{"formula": "a-InGaZnO4 (low density, 4.75 g/cc)", "case": "O atom (bonded to 1 In, 1 Ga and 2 Zn; 3.60 Å from the defect) at interstitial H (charge +1; as a hydroxyl; nearest metals In at 2.5 Å, In at 2.6 Å, In at 2.7 Å, Zn at 2.9 Å and Ga at 3.2 Å)", "xc": "LAK on r²SCAN geometries", "remark": "such values missed their lab check; a learned potential made the glass", "¹⁷O quadrupolar coupling constant C_Q [MHz]": 2.99}